Calculated properties

sapphire (aluminum(III) oxide), Pt substitutional on Al (Pt_{Al}), overall spin moment 1 μB when the defect charge is +2, 0 μB when it is +1 by HISS (remark: such values missed their lab check) => vertical PL energy, conduction band electron captured by the defect at q = +2 7.86 eV, vertical photoionisation energy for hole release from charge state +2 1.59 eV
the reaction CCO* → C2* + O* on Ir(100) by rev-vdW-DF2 (remark: this method missed its lab check) => activation barrier relative to the adsorbed reactant 2.50 eV
MnCl₂(101̄4) surface, reaction Mn* + Cl* + HBr(g) → MnBr* + HCl(g) at a top Mn atom (originally bonded to 5 Cl), cell area 1.58 nm² by r2SCAN+rVV10 (remark: not checked against measurements) => reaction energy of the ligand's uptake -0.11 eV
gaseous ReO2Cl2, name: dichlorodioxorhenium by binary-encounter-Bethe (BEB) theory on G0W0 levels//ωB97X-D3(BJ) (remark: not checked against measurements) => total EI cross section (10 eV) 0.0398 Å², total EI cross section (12 eV) 0.159 Å², total EI cross section (15 eV) 1.25 Å², total EI cross section (20 eV) 4.37 Å², total EI cross section (30 eV) 8.76 Å², total EI cross section (50 eV) 12.6 Å²
V_N–H pair near the Si₃N₄/GaN heterointerface on the polar faces, interface 1 (Si₃N₄ on Ga-polar GaN(0001)), 3.9 Å into the GaN by r2SCAN meta-GGA (remark: one site in one model; the passivant doesn't stay bonded at the defect; not checked against measurements) => passivation energy ΔE_pass w.r.t. molecular H₂ at E_F − E_VBM = E_g/2 in GaN (< 0 if exothermic) 0.24 eV
nickel disilicide (NiSi₂) [Fm3̄m, no. 225], Li substitutional on Ni (Li_{Ni}), chemical potentials bounded by the elemental phases or spontaneous vacancy formation, competing compounds not considered by RPBE on r2SCAN geometries (remark: not checked against measurements) => Li impurity formation energy in the Ni-rich limit, referenced to bulk Li 2.42 eV, Li impurity formation energy in the Si-rich limit, referenced to bulk Li 1.48 eV
wurtzite GaN with Zn on 37.5% of the cation sites and W on 12.5% of the cation sites, stress-free, one quasi-random Ga24Zn18W6N48 cell by HSE06 hybrid DFT (remark: the same calculation in r2SCAN+rVV10 missed its lab check) => ε∞ (E ⊥ c) 5.95, high-frequency dielectric constant parallel to the c axis 6.30
bare Co(0001), ordered monolayer of the thiol C6H5F9S (R-SH → RS* + ½ H2, R = 1H,1H,2H,2H-perfluorohexyl), 2.72 molecules per nm², 1 per cell by optB88-vdW on rev-vdW-DF2 geometries (remark: this kind of calculation missed its lab check; such changes were mostly too negative; noisy by about 0.05 eV) => work function shift ΔΦ on coating -0.80 eV
bare AlAs (110) surface, reaction NH3(g) → NH2* + H* (dissociative adsorption; NH2 goes to the Al atom and H to the As atom) at two bonded surface atoms (bare Al and bare As), simulation cell of area 1.36 nm² by r2SCAN+rVV10 (remark: its k-points omit Γ, so the gap may be too wide) => slab HOMO energy vs. vacuum before reaction -5.81 eV, pre-reaction slab LUMO (vs. vacuum) -3.96 eV
amorphous In-Zn-O with In:Zn = 2:1, O atom (neighbours In at 2.03 Å (which has 4 O), In at 2.05 Å (4 O), In at 2.17 Å (6 O); 2.59 Å from the defect) at an O vacancy (charge +2; the missing O was bonded to 4 In; nearest metals In at 2.4 Å, In at 2.5 Å, In at 2.5 Å, In at 2.7 Å and Zn at 3.5 Å) by r2SCAN ΔSCF (remark: not checked against measurements; a learned potential made the glass; without the cell's charged background, about 0.2 eV higher per unit of positive charge) => O 1s core-level binding energy shift relative to the O average in the defect-free film 0.24 eV
NH₃* + Br* → NH₂* + HBr* on ScSi(010) (axes c < a < b) with mixed Sc/Si termination by optB88-vdW//rev-vdW-DF2 (remark: not checked against measurements) => reaction energy for separately adsorbed reactants and products 1.85 eV
heavily titanium-doped 3C-SiC (F-43m, doping concentration 1.5×10²¹ cm⁻³, 3.12% Si-site substitution), periodic charge-neutral doping, pristine r2SCAN lattice constants, SOC not included by r2SCAN meta-GGA (remark: not checked against measurements) => average energy of the resonant Ti d level in the conduction band (VBM = 0) 3.22 eV, Ti d-band minimum in the conduction band (relative to E_V) 2.59 eV, top of the Ti-derived d level resonant in the conduction band, referenced to E_v 4.27 eV, Ti d-level filling in the conduction band 0.0 %, Ti character of the Ti d level in the conduction band 58 %
the reaction MoO(acac)2* → MoO(acac)* + acac* on Mo(111), acac: acetylacetonate by optB88-vdW//rev-vdW-DF2 (remark: this method puts whole depositions too far uphill) => reaction energy for separately adsorbed reactants and products -0.46 eV
bare monoclinic HfO2(-111), C atom (bonded to H and 2 C, and to Hf of the surface; one of 3 alike) of intact adsorbed MgCp2, coverage 0.76 per nm² by r2SCAN ΔSCF on r2SCAN+rVV10 geometries (remark: its lab check passed, but had no case like this; partly dissociated, with a bond stretched by over 18%) => BE(C 1s) relative to E_vac of the surface prior to adsorption (single-line experimental calibration) 289.13 eV
ordered Mg₀.₅Zn₀.₅O [Pmc2₁, no. 26], Bi substitutional on Mg (Bi_{Mg}), alloy with an ordered atomic arrangement by HSE06 hybrid DFT (remark: this charge state isn't settled) => closest bismuth–oxygen distance, charge state +3 1.99 Å, off-center distance of the Bi dopant, charge state +3 0.13 Å, closest bismuth–oxygen distance, charge state +2 2.10 Å, off-center distance of the Bi dopant, charge state +2 0.05 Å
O-vacancy defect close to the Al₂O₃ (amorphous)/SnO(001) heterointerface, at a depth of 3.8 Å in amorphous Al₂O₃ from interface 2, 3-fold coordinated by Al by HSE06+D3(BJ) (remark: one site in one model) => M_tot (spin) for charge state +2 0.00 μ_B, shortest Al-Al distance across the vacancy in charge state +2 2.97 Å